Simulation summary

| compound | space group | system | functional | remark | result |
|---|---|---|---|---|---|
| amorphous HfO2 with 6.7 OH per nm² | - | reaction O-H* + Hf(OtBu)4 → O-Hf(OtBu)3* + tBuOH (Hf(OtBu)4 = tetrakis(tert-butoxo)hafnium) at a full inhibitor layer of aniline (bound by aniline + OH* → C6H6N* + H2O; 4.2 per nm²), 1.19 nm² cell | HSE06-D3(BJ)//r2SCAN+rVV10 | not checked against measurements; a surface atom is drawn up, over an unknown barrier; one patch of a glass that a learned potential made; the separated products may be too high | ΔE_r for non-interacting reactants going to non-interacting products 0.98 eV |
| Si2Cl6* → 2 SiCl3* on Si-terminated TaSi2(10-12) | - | - | r2SCAN+rVV10//rev-vdW-DF2 | the same calculation in rev-vdW-DF2 missed its lab check; a lower path, on which other bonds change too, may exist; DFT didn't follow the whole path | E_a from the adsorbed reactant 0.92 eV; apparent activation energy relative to the gas-phase reactant 0.37 eV |
| free pair of neutral potassium and indium atoms | - | head-on impact, CM-frame energies, lowest electronic state obtained | scalar-relativistic PBE0 | not checked against measurements | minimum interatomic separation R_min in a collision at 1 eV 2.407 Å; minimum interatomic separation R_min in a collision at 3 eV 2.114 Å; minimum interatomic separation R_min in a collision at 10 eV 1.753 Å; minimum interatomic separation R_min in a collision at 30 eV 1.433 Å; minimum interatomic separation R_min in a collision at 100 eV 1.101 Å; minimum interatomic separation R_min in a collision at 300 eV 0.831 Å |
| the reaction 21/13 Al3Ta(s) + Al(C2H5)3(g) → 19/13 Al4C3(s) + 21/13 TaC(s) + 15/2 H2(g) | - | - | optB88-vdW//rev-vdW-DF2 | this method missed its lab check, putting depositions too far uphill | E_elec(products) − E_elec(reactants) -1.00 eV; reaction free energy at 200 °C with each gas at 1 bar -5.69 eV; reaction free energy at 300 °C with each gas at 1 bar -6.34 eV; reaction free energy at 400 °C with each gas at 1 bar -7.01 eV |
| Ir(111) surface with a 1/4 ML (2×2) oxygen overlayer in fcc hollow sites | - | surface Ir atom (bonded to O and 9 Ir, and to Mg of the adsorbate; 1.3 Å below the adsorbate-free surface's top heavy atom) beside intact adsorbed MgCp2, surface coverage 0.98 nm⁻² | r2SCAN on r2SCAN+rVV10 geometries | partly dissociated, with a bond stretched by over 18% | initial-state Bader charge of Ir (no core hole) -0.09 e; final-state Bader charge of Ir, including the core-hole charge -0.22 e |
| wurtzite GaN alloyed with Gd at 16.7% of the cation sites | - | (0001) thin film, in-plane biaxial strain +1%, one Ga40Gd8N48 quasirandom supercell, homogeneous ferroelectric switching along the path through the planar h-BN-like configuration | HSE06 on r2SCAN+rVV10 geometries | not checked against measurements | switching barrier E_b 420.2 meV per formula unit |
| amorphous MoO3 slab with a surface OH density of 4.1 per nm², modeling the native oxide on molybdenum | - | HfCl4 adsorbed on a full inhibitor layer of acetic acid (bound by AcOH + OH* → C2H3O2* + H2O; 4.1 per nm²), less one molecule per cell,, 1.46 nm² supercell | r2SCAN+rVV10 | a better pose may have been missed; one patch of a glass that a learned potential made; the reference layer relaxed to a lower form | shortest distance from the molecule's Hf to an inhibitor's O 2.44 Å; d(Hf_ads–O_surf), shortest 2.20 Å; precursor Hf height above the top non-hydrogen atom of the undisturbed layer 0.4 Å; net Bader charge of the adsorbed molecule -0.05 e |
| Ni3Si | Pm-3m | F trapped at a vacancy of Ni, F next to 1 Si and 2 Ni, including the vacancy's formation, F taken from HF with release of H2, removed Ni referred to the pure element | r2SCAN | not checked against measurements | E_sol (no ZPE) 3.86 eV; ZPE-corrected solution energy 3.80 eV |
| α-Ga2O3 | R-3c | interstitial Na | HSE06 + a hydrogenic model with r2SCAN's band mass | a lower state may be missing; the host's gap may be too narrow; this method missed its lab check | charge-state transition level (+1/0) referenced to the VBM 4.62 eV; charge-state transition level (+1/0) under the CBM 0.02 eV |
| the gas-phase dissociation IrO4 → IrO3 + O | - | - | CCSD(T)//ωB97X-D3(BJ) | not checked against measurements; some of this molecule's thresholds have a large triples correction; spin-contaminated | bond dissociation energy at 0 K 2.62 eV |
| interstitial H in amorphous InGaZnO4 of low density (5.53 g/cm³) | - | mean over sites | HISS + transition-state theory with r2SCAN prefactors | a learned potential made the glass; not checked against measurements; only 10 of 32 sites gave a value; in r2SCAN it would probably ionise first at some sites; a larger cell would probably lower r2SCAN's barrier at some sites | common logarithm of the jump frequency in s⁻¹, lowest-barrier step from H on a metal to a hydroxyl group, charge -1, 100 °C -3.8; common logarithm of the jump frequency in s⁻¹, lowest-barrier step from H on a metal to a hydroxyl group, charge -1, 250 °C 1.1; common logarithm of the jump frequency in s⁻¹, lowest-barrier step from H on a metal to a hydroxyl group, charge -1, 400 °C 3.8 |
| non-crystalline In–Ga–Zn oxide with [In]:[Ga]:[Zn] = 10:1:1 | - | In atom (bonded to 6 O; 2.65 Å from the defect) at interstitial H (charge -1; as a hydroxyl; nearest metals In at 2.4 Å, In at 2.5 Å, In at 2.6 Å, In at 2.9 Å and In at 3.1 Å) | r2SCAN | such values missed their lab check, which had only other elements; a learned potential made the glass; it may ionize in a larger cell; metals trap two of the electrons, and in HSE06 such forms are almost never as stable as charge +1 | ¹¹⁵In C_Q 176 MHz; asymmetry parameter of the nuclear quadrupole interaction 0.72 |
| Zn diffusion in fcc Al (bulk) | - | - | r2SCAN | this method missed its lab check | Q = E_f + E_m (E_f = 0 if no defect must form) 1.41 eV |
| a free-standing (001) film of 10 cation layers cut from rutile (P42/mnm) SnO2 | - | bare | r2SCAN+rVV10 | not checked against measurements | average bond length d_avg of surface O coordinated to 2 metal atoms 2.04 Å; ⟨q_Bader⟩ of surface O_2c -1.17 e |
| the gas-phase dissociation GePhCl3 → GeCl3 + Ph | - | - | ωB97M-V//ωB97X-D3(BJ) | not checked against measurements | bond dissociation energy at 0 K 3.73 eV |
| α-cristobalite SiO2(101) with 4.9 Q³ silanols/nm² | - | surface O atom (bonded to Si, and to Al of the adsorbate; level with the adsorbate-free surface's top heavy atom) beside reacted Al(NMe2)3 (turned into C6H19AlN3 (with H from the slab, on O)), surface coverage 0.61 nm⁻² | r2SCAN+rVV10 | other products may be lower | oxygen–silicon bond length 1.58 Å; oxygen–aluminum bond distance to the adsorbate 1.72 Å |
| GeSi3 | #115 | copper at an interstitial site, ordered phase of the alloy | r2SCAN with HSE06 band edges | a lower state may be missing; less sure for a partly filled d or f shell; may be too deep; only probably shallow; this method missed its lab check | charge-state transition level (+1/0) referenced to the VBM 0.77 eV; charge-state transition level (+1/0) under the CBM 0.15 eV |
| Σ7 (321)[-111] symmetric tilt grain boundary in rock-salt TiC | - | - | LAK + Landauer transport | the same calculation in r2SCAN missed its lab check on pure metals' clean boundaries | RA 17.8 fΩ m²; mean electron reflection probability 85.5 %; Landauer conductance divided by cross-sectional area 0.04809 ×10¹⁵ S/m² |
| the gas-phase reaction Ga(tBu)3 + NH3 → Ga(tBu)2(NH2) + isobutane | - | - | ωB97M-V//PBE0-D3(BJ) | not checked against measurements; the barrier from the reactants' complex may be much higher | one-step enthalpic barrier at 298 K, measured from the isolated reactants 63.5 kJ/mol; Gibbs free energy of activation at 298 K and 1 bar (one step, relative to separated reactants) 109 kJ/mol; Gibbs free energy of activation at 500 K and 1 bar (one step, relative to separated reactants) 140 kJ/mol; Gibbs free energy of activation at 700 K and 1 bar (one step, relative to separated reactants) 170 kJ/mol |
| clean p(2×2)-reconstructed Ge(100) surface with asymmetric dimers | - | reaction BCl3 → BCl2* + Cl*, 1.28 nm² supercell, gas pressure 10 Pa | transition-state theory on rev-vdW-DF2//r2SCAN+rVV10 | this method missed its lab check on sticking probabilities; a by-product's leaving isn't counted; a lower path may exist; no saddle was found; the adsorbed molecule has a nearly broken bond; the product can fall back, so it assumes a further step that takes 1 s | log10 of the net rate per site in s⁻¹ at 150 °C, for this reaction in the absence of competing ones -0.3; log10 of the net rate per site in s⁻¹ at 250 °C, for this reaction in the absence of competing ones -2.5; log10 of the net rate per site in s⁻¹ at 350 °C, for this reaction in the absence of competing ones -3.9; log10 of the net rate per site in s⁻¹ at 450 °C, for this reaction in the absence of competing ones -5.0 |
| carbon substituted for one silicon atom 4.2 Å beneath the silicon-terminated (011) surface of RhSi with the MnP-type structure | - | b < a < c setting | rev-vdW-DF2 | - | vertical offset of C above the highest atoms of the clean substrate -4.40 Å; deviation of the carbon atom from the regular lattice position 0.39 Å; C–Rh nearest-neighbour distance 2.09 Å; net Bader charge of C -0.52 e; maximum relaxation distance of any host atom 0.20 Å |
| wurtzite InN | #186 | arsenic-on-indium substitution, Δμ_i = 0 for all elements, relative to the elemental phases | rev-vdW-DF2 with HSE06 band edges | an unsure finite-size correction; not checked against measurements | formation energy ΔE_f with the Fermi level at the center of the bandgap -1.08 eV; energetically most favorable charge state, Fermi level halfway between VBM and CBM 2 e |
| wet-etch step in which aqueous F⁻ together with NH4⁺ breaks the Si-O bond of SiF3-OSiH3 (cluster model for SiO2) | - | 3 additional explicit water molecules, 1 M preassociated etchant, associative pathway | r2SCAN-D4/SMD//B3LYP-D4 | this method missed its lab check | ΔG(isolated reactants → Si–O cleavage TS4) at 25 °C -3.0 kJ/mol; ΔG of the product complex vs. separated reactants (25 °C) -19.9 kJ/mol |
| gaseous RhCl4 | - | name: rhodium tetrachloride | ωB97M-V without VV10//ωB97X-D3(BJ) | not checked against measurements | mean electronic polarisability at zero frequency 16.0 Å3 |